First-principles data

Nb-Mo-Ga compound Nb<sub>2</sub>MoGa<sub>2</sub> (P4/mbm) | r²SCAN | ε′(633 nm) 7.8 | ε<sub>2</sub> at 633 nm 25
La5Bi4Sb (I4/m) | r²SCAN+rVV10 | ε′(633 nm) 9.9 | ε<sub>2</sub> at 633 nm 9.5
Sc-Pt-Al compound ScPt<sub>5</sub>Al (P4/mmm) | r²SCAN | ε′(633 nm) 4.3 | ε<sub>2</sub> at 633 nm 26
MgVRh (P4/nmm) | r²SCAN | ε′(633 nm) -7.6 | ε<sub>2</sub> at 633 nm 32
CaRuIn4 (Cmcm) | r²SCAN | ε′(633 nm) -7.2 | ε<sub>2</sub> at 633 nm 18
Ca4ScNb3N8 (R-3m) | r²SCAN | ε′(633 nm) 5.8 | ε<sub>2</sub> at 633 nm 0.58
Ag3Ga3Al2 (C2/m) | r²SCAN | ε′(633 nm) -15 | ε<sub>2</sub> at 633 nm 28
Sr-Ag-Zn compound SrAg<sub>8</sub>Zn<sub>4</sub> (I4/mmm) | r²SCAN | ε′(633 nm) -20 | ε<sub>2</sub> at 633 nm 12